DFT results

| Formula | Symmetry | Method | Remark | Calculated band gap [eV] |
|---|---|---|---|---|
| Ga1 Ir1 Li1 Ta1 | No. 216 | HSE06 | - | 1.45 |
| MgGa2GeSb4 | I-4 | HSE06 | without spin-orbit coupling | 0.24 |
| CaIn4Te3 | I4/mcm | HSEsol | - | 0.00 |
| Be7 Cd2 Te10 Zn1 | No. 25 | HSE06 | - | 2.33 |